Computed values

With rSCAN, we obtain for TaNbZnNi (P4mm) a formation energy from the elements of -0.12 eV/atom. Calculations on Ga3AlSbAs3 (Amm2) with DFT (LDA) yield a formation energy from the elements of -0.25 eV/atom. With OFR2, we obtain for Ti2TaZn (P4/mmm) (remark: doubtful: it includes the strain energy of another functional's geometry) a formation energy from the elements of -0.07 eV/atom. Calculations on In5AlAs2Sb4 (P3m1) with DFT-PBEsol yield a formation energy from the elements of -0.10 eV/atom.